Calculated properties

r2SCAN meta-GGA predicts that Cu3NbTe4 [I-42m] has a volume of 27 Å^3/atom. r2SCAN+rVV10 gives Ba2VS4 [Pnma] a volume of 26 Å^3/atom. HSE06 hybrid DFT gives Li5Fe7O12 [C2] a volume of 9 Å^3/atom. r2SCAN+rVV10 predicts that SbTeS5 [P1] has a volume of 29 Å^3/atom.